{"compound": "Sc3Hf2WOs6 intermetallic", "space_group": "P-3m1", "method": "r²SCAN", "ρ_calc [g/cc]": 15.38, "energy relative to the most stable decomposition products [meV/atom]": -2, "cohesive energy of the solid [eV/atom]": 7.33, "DOS(EF) [per eV per atom]": 0.20}